compound, space group, system, method, uppermost filled 4f level position calculated with r2SCAN + Hubbard U [eV], lowest empty 4f level in r2SCAN+U [eV]
YbFeO3 (ytterbium ferrite), R3c, "U: 5, valence: 3", "r2SCAN+U, with Yb³⁺ and U = 5 eV", -3.9, 2.0
zircon-type gadolinium vanadate, -, "U: 5, valence: 3", "r2SCAN+U, with Gd³⁺ and U = 5 eV", -4.6, 7.5
Cs2NaEuF6, Fm-3m, "U: 5, valence: 3", "r2SCAN+U, with Eu³⁺ and U = 5 eV", -0.8, 4.1